Computed values

| Formula | Symmetry | Method | Bulk modulus [GPa] |
|---|---|---|---|
| ordered Sc$_{1.5}$Al$_{0.5}$N | P6$_{3}$/mmc, no. 194 | r²SCAN | 134 |
| Pt$_{3}$Ga$_{3}$Ge$_{4}$ | Im$\bar{3}$m, no. 229 | r²SCAN | 130 |
| Cs$_{2}$AgScI$_{6}$ | I4/m, no. 87 | r²SCAN | 20 |
| CoTaO₄ | I4₁md, no. 109 | r²SCAN | 247 |
| Sr2AlNbO6 | Fm-3m | r²SCAN | 185 |
| CuSO$_{4}$·H$_{2}$O | P$\bar{1}$, no. 2 | r²SCAN | 47 |
| GdY$_{16}$ScGa$_{6}$O$_{36}$ | Cm, no. 8 | r²SCAN | 150 |
| NaAgMgSiO$_{4}$ | Pc, no. 7 | r²SCAN | 95 |
| CaCdGe$_{2}$N$_{4}$ | I$\bar{4}$, no. 82 | r2SCAN+rVV10 | 137 |
| Ca$_{8}$Cd$_{7}$As$_{6}$Se$_{6}$ | Cm, no. 8 | r²SCAN | 54 |
| CaTi$_{2}$O$_{5}$ | Cmcm, no. 63 | r²SCAN | 148 |
| NiAlO(AsO4) | C2/c | r2SCAN+U | 138 |
| LiNi$_{4}$CoO$_{6}$ | C2/m, no. 12 | r2SCAN+rVV10 | 201 |
| CuPt-ordered In$_{0.5}$Ga$_{0.5}$P | - | r2SCAN+rVV10 | 78 |
| ordered Ba$_{0.5}$Sr$_{0.5}$O | P4/mmm, no. 123 | r²SCAN | 83 |
| CoW$_{31}$N$_{48}$ | Cm, no. 8 | r²SCAN | 277 |